reaction HI* → H* + I* on Al/Cu-terminated θ-CuAl2(101)
functional: optB88-vdW//rev-vdW-DF2
remark: not checked against measurements
reaction energy with each species adsorbed separately: -1.67 eV

amorphous InGaZnO4, reaction Ga-O + H2O → Ga-OH + H-O of one molecule with one Ga-O bond, at one 1.84 Å bond picked as typical, with the attacked Ga bonded to 4 O, and the leaving O to 2 Ga and 1 Zn at angles of 118° and 122° to the bond
functional: rev-vdW-DF2 on r²SCAN+rVV10 geometries
remark: the same calculation in r2SCAN+rVV10 missed its lab check on reaction energies; a learned potential made the glass; other bonds change too; the search is unsure in glasses with a metal; the attacked bond doesn't fully break; includes a lasting rearrangement of the glass
energy of reaction from the separated gas molecule and glass, negative when energetically favored: 0.91 eV

Langmuir–Hinshelwood step H* + Ru(CH3CH(CH2)CH3)Cl3* → CH3CH(CH3)CH3* + RuCl3* on RuAl(110) (Al/Ru-terminated)
functional: rev-vdW-DF2
remark: this method puts whole depositions too far uphill
reaction energy with each species adsorbed separately: 0.53 eV

Ni(C2H5)Cl(a) → Ni(C2H4)Cl(a) + H(a) on the Ni(111) facet
functional: RPBE//rev-vdW-DF2
remark: this method puts whole depositions too far uphill
reaction energy with each species adsorbed separately: -0.30 eV

surface reaction MoNBr(ads) + H(ads) → MoN(ads) + HBr(ads) on Mo/N-terminated β-Mo2N(001)
functional: rev-vdW-DF2
remark: this method puts whole depositions too far uphill
reaction energy with each species adsorbed separately: 2.63 eV

CH3OH(a) → CH3O(a) + H(a) on the Ir(100) facet
functional: optB88-vdW//rev-vdW-DF2
remark: not checked against measurements
reaction energy with each species adsorbed separately: -0.45 eV

the reaction CH2CH* → CH2C* + H* on Al-terminated D023-ZrAl3(110)
functional: optB88-vdW//rev-vdW-DF2
remark: not checked against measurements
reaction energy with each species adsorbed separately: 0.07 eV

otherwise clean Ge(001)-2×1, reaction SH* → S* + H* (decomposition of an adsorbed fragment; the group's H moves to a surface Ge atom that is two bonds from its site, and its S atom bonds to a surface Ge atom that is bonded to its site) at the two atoms of one dimer (Ge-SH and Ge-H), 2.56 nm² cell
functional: rev-vdW-DF2//r²SCAN+rVV10
remark: not checked against measurements
Δ_rE: -0.01 eV

dissociation of adsorbed SiH4 into adsorbed SiH3 and adsorbed H on the Si-terminated (011) surface of IrSi (b < a < c setting) precovered with 8.9 Cl per nm², lateral cell area: 1.57 nm²
functional: r²SCAN+rVV10//rev-vdW-DF2
remark: not checked against measurements
reaction energy with each species adsorbed separately: -2.09 eV

β-phase Si3N4 (10-10) surface functionalized with NH2 at 4.5 groups/nm² and NH at 4.5 groups/nm², etch step (*N)3SiF + HCl(g) → (*N)2SiClF + *NH (HCl breaking the Si-N back bond), 1.32 nm² slab model
functional: HSE06-D3(BJ)//r²SCAN+rVV10
remark: not checked against measurements
relative energy of the product (separated reactants = 0): 0.47 eV
E(product) − E(separated reactants) at the best site found: 0.26 eV

splitting of surface-bound HCHO into surface-bound HCO and H on the rhodium (111) surface already carrying 1.9 cyclopentadienyl ligands per square nanometer, lateral cell area: 1.57 nm²
functional: RPBE//rev-vdW-DF2
remark: not checked against measurements
reaction energy with each species adsorbed separately: -0.46 eV

reaction of adsorbed N2H4 with adsorbed O to give adsorbed NH2NH and adsorbed OH on Ru(0001) pre-covered with 5.9 O atoms per nm², lateral cell area: 1.02 nm²
functional: optB88-vdW//rev-vdW-DF2
remark: not checked against measurements
reaction energy with each species adsorbed separately: -0.08 eV